MGGAC run on Ta3Pd2Zn in #99 finished: mean density of states in a window of roughly ±0.2 eV centred on EF = 0.691 states/eV per atom
DFT-PBEsol run on ScNi4Au in #216, under uniaxial strain of +3.6% in the [111] direction, other dimensions fixed finished: mean density of states in a window of roughly ±0.2 eV centred on EF = 1.115 states/eV per atom, E(ε) − E(0) = 14.79 meV per atom, uniaxial stress (+ tensile, − compressive) = 9.875 GPa
TPSS run on Na2HfAs2 in P-3m1 finished: mean density of states in a window of roughly ±0.2 eV centred on EF = 0.091 states/eV per atom
DFT-HSE06 run on Mg4LaAg in #123, with the lattice vectors of Mg4ScAg finished: mean density of states in a window of roughly ±0.2 eV centred on EF = 0.455 states/eV per atom
DFT (LDA) run on LaIrSb in I41md finished: mean density of states in a window of roughly ±0.2 eV centred on EF = 0.508 states/eV per atom
DFT-r2SCAN run on Cu8Ga in I4/mmm finished: mean density of states in a window of roughly ±0.2 eV centred on EF = 0.292 states/eV per atom
optB88-vdW run on Sc4NS3 in #65 finished: mean density of states in a window of roughly ±0.2 eV centred on EF = 0.389 states/eV per atom
rev-vdW-DF2 run on HfAgGa in P-6m2 finished: mean density of states in a window of roughly ±0.2 eV centred on EF = 0.549 states/eV per atom, average vF = 4.546 10⁵ m/s, modulus of rigidity (Hill average) = 57.12 GPa, E_Hill = 147.6 GPa, elastic constant C11 = 205.5 GPa, elastic constant C12 = 86.66 GPa
SOGGA run on Sc2ZnIn in Fm-3m finished: mean density of states in a window of roughly ±0.2 eV centred on EF = 0.782 states/eV per atom, average vF = 2.662 10⁵ m/s
DFT-r2SCAN run on hcp elemental iron in #194, sheared by +0.75% between the [0001] and [1-100] axes finished: mean density of states in a window of roughly ±0.2 eV centred on EF = 1.147 states/eV per atom, average vF = 3.829 10⁵ m/s, E(ε) − E(0) = 0.314 meV per atom, shear component of the stress tensor = 1.370 GPa
DFT-PBEsol run on Sr2BaAl in #99 finished: mean density of states in a window of roughly ±0.2 eV centred on EF = 0.933 states/eV per atom, average vF = 2.682 10⁵ m/s
HSE03 run on yttrium monocarbide in #63 finished: mean density of states in a window of roughly ±0.2 eV centred on EF = 0.359 states/eV per atom, average vF = 5.573 10⁵ m/s
DFT-HSE06 run on Nb2Pd in #140 (remark: doubtful: the average over energy may be far from the value at the Fermi level itself, and can even change the other way) finished: mean density of states in a window of roughly ±0.2 eV centred on EF = 0.858 states/eV per atom
r2SCAN+SOC run on SrAgCuGe2 in #119 finished: mean density of states in a window of roughly ±0.2 eV centred on EF = 0.306 states/eV per atom
DFT-r2SCAN run on MgY2Al7 in #115 (remark: doubtful) finished: mean density of states in a window of roughly ±0.2 eV centred on EF = 0.405 states/eV per atom
DFT-PBEsol run on V4WRu in #123 finished: mean density of states in a window of roughly ±0.2 eV centred on EF = 0.587 states/eV per atom, modulus of rigidity (Hill average) = 94.18 GPa, E_Hill = 250.8 GPa, elastic constant C11 = 419.4 GPa, elastic constant C12 = 170.6 GPa, elastic constant C13 = 156.8 GPa
LAK run on Zr2Nb in I4/mmm finished: mean density of states in a window of roughly ±0.2 eV centred on EF = 1.748 states/eV per atom, average vF = 3.178 10⁵ m/s
BEEF-vdW run on Ag7Pt in Fm-3m finished: mean density of states in a window of roughly ±0.2 eV centred on EF = 0.246 states/eV per atom
PBEsol+SOC run on TiAlO3 in R-3 finished: mean density of states in a window of roughly ±0.2 eV centred on EF = 0.391 states/eV per atom, highest spin moment of any atom = 0.830 μB, largest magnitude of the atomic orbital moment μL = 0.016 μB
DFT (LDA) run on TiMoSi3C5 in #156 finished: mean density of states in a window of roughly ±0.2 eV centred on EF = 0.333 states/eV per atom
DFT-HSE06 run on HfSe in #187 finished: mean density of states in a window of roughly ±0.2 eV centred on EF = 0.066 states/eV per atom
rev-vdW-DF2 run on MoPdNi2Ge2 in #99, uniaxial [001] strain of -1% finished: mean density of states in a window of roughly ±0.2 eV centred on EF = 0.831 states/eV per atom
WC run on CaLa2SiN in P4/mmm finished: mean density of states in a window of roughly ±0.2 eV centred on EF = 0.464 states/eV per atom
MS1 run on Y2InSn in Amm2 finished: mean density of states in a window of roughly ±0.2 eV centred on EF = 0.680 states/eV per atom, average vF = 3.879 10⁵ m/s
DFT-r2SCAN run on BaAuZn2 in R-3m finished: mean density of states in a window of roughly ±0.2 eV centred on EF = 0.640 states/eV per atom, average vF = 5.354 10⁵ m/s
SOGGA run on PtPb2 in #225, with the lattice vectors of PtIn2 finished: mean density of states in a window of roughly ±0.2 eV centred on EF = 0.394 states/eV per atom, average vF = 9.268 10⁵ m/s
DFT-PBEsol run on L12 zirconium trialuminide in #221 finished: mean density of states in a window of roughly ±0.2 eV centred on EF = 0.459 states/eV per atom, average vF = 7.128 10⁵ m/s
DFT-PBEsol run on Zr2AuAg in #47 finished: mean density of states in a window of roughly ±0.2 eV centred on EF = 0.995 states/eV per atom, average vF = 4.526 10⁵ m/s, direction-averaged Drude plasma frequency = 6.417 eV, directionally averaged resistivity–mean free path product = 6.911 10⁻¹⁶ Ω m²
DFT (LDA) run on Ni2AgSn2 in #156 finished: mean density of states in a window of roughly ±0.2 eV centred on EF = 0.365 states/eV per atom
AM05 run on Ba2Mg3Al in R-3m finished: mean density of states in a window of roughly ±0.2 eV centred on EF = 0.835 states/eV per atom
DFT-HSE06 run on Y3InN in Pm-3m, +2.25% biaxial strain in the (001) plane finished: mean density of states in a window of roughly ±0.2 eV centred on EF = 0.369 states/eV per atom, E(ε) − E(0) = 13.60 meV per atom, average of the two in-plane principal stresses (tension taken as positive) = 4.169 GPa
rev-vdW-DF2 run on Y3RuAl3Sn2 in P-62m finished: mean density of states in a window of roughly ±0.2 eV centred on EF = 0.396 states/eV per atom